With PET-MAD-S 1.6 (machine-learned potential), we obtain for Ge1 Si7 Ta2 W2 (I4mm) a mean atomic volume of 14.0 Å³/atom.